Computed values

We ran B2GP-PLYP-D3(BJ)//ωB97X-D3(BJ) on the gas-phase ion-pair formation e⁻ + AlMe(SiH3) → Al(SiH3)⁺ + CH3⁻ + e⁻ (remark: not checked against measurements) and found that its reaction threshold energy from thermochemistry at 0 K is 9.36 eV.
We ran CCSD(T)//ωB97X-D3(BJ) on the electron-induced dipolar dissociation of gaseous GaH$_{2}$(NH$_{2}$) into GaH$_{2}$⁺ and NH$_{2}$⁻ (remark: not checked against measurements) and found that its reaction threshold energy from thermochemistry at 0 K is 10.32 eV.
We ran ωB97M-V//ωB97X-D3(BJ) on the gas-phase dissociative ionization e⁻ + FeF2(CO)3 → FeF(CO)3⁺ + F + 2 e⁻ (remark: not checked against measurements) and found that its reaction threshold energy from thermochemistry at 0 K is 11.60 eV.
When the gas-phase dissociative ionization e⁻ + ZrCl2(NEtMe) → ZrCl(NEtMe)⁺ (rearranged) + Cl + 2 e⁻ is calculated with r2SCAN-D4//ωB97X-D3(BJ) (remark: not checked against measurements), the reaction threshold energy from thermochemistry at 0 K is 11.23 eV.
We ran PBE0-D3(BJ)//ωB97X-D3(BJ) on the reaction SnCl(OH)$_{3}$(g) + e⁻ → Sn(OH)$_{3}$⁺(g) + Cl(g) + 2e⁻ (remark: not checked against measurements) and found that its reaction threshold energy from thermochemistry at 0 K is 11.74 eV.
When the electron-impact fragmentation of SeO$_{2}$F gas into the cation SeOF⁺ and the atomic anion O⁻ is calculated with PBE0-D3(BJ)//ωB97X-D3(BJ) (remark: not checked against measurements), the reaction threshold energy from thermochemistry at 0 K is 11.10 eV.
We ran ωB97M-V//ωB97X-D3(BJ) on the gas-phase dissociative electron attachment e⁻ + MgEt2 → MgEt⁻ + C2H5 (remark: not checked against measurements) and found that its reaction threshold energy from thermochemistry at 0 K is 1.54 eV.
When the gas-phase dissociative electron attachment e⁻ + SnH(OMe)2 → SnH(OMe) + OCH3⁻ is calculated with PBE0-D3(BJ)//ωB97X-D3(BJ) (remark: not checked against measurements), the reaction threshold energy from thermochemistry at 0 K is 0.30 eV.
We ran r2SCAN-D4//ωB97X-D3(BJ) on the gas-phase dissociative ionization e⁻ + CH3CF=CH2 → CH3CFCH⁺ + H + 2 e⁻ (parent molecule: 2-fluoropropene) and found that its reaction threshold energy from thermochemistry at 0 K is 13.78 eV.
We ran PBE0-D3(BJ)//ωB97X-D3(BJ) on the gas-phase ion-pair formation e⁻ + MoCl3(OtBu) → MoCl3⁻ + OtBu⁺ (rearranged) + e⁻ (remark: not checked against measurements) and found that its reaction threshold energy from thermochemistry at 0 K is 6.92 eV.
We ran B2GP-PLYP-D3(BJ)//ωB97X-D3(BJ) on the gas-phase ion-pair formation e⁻ + MoCp2(NH2) → MoCp2⁺ + NH2⁻ + e⁻ (remark: not checked against measurements) and found that its reaction threshold energy from thermochemistry at 0 K is 7.72 eV.
We ran PBE0-D3(BJ)//ωB97X-D3(BJ) on the gas-phase dissociative ionization e⁻ + RuCp → Ru + Cp⁺ + 2 e⁻ (remark: not checked against measurements; an atom's spin-orbit lowering may be too small) and found that its reaction threshold energy from thermochemistry at 0 K is 11.33 eV.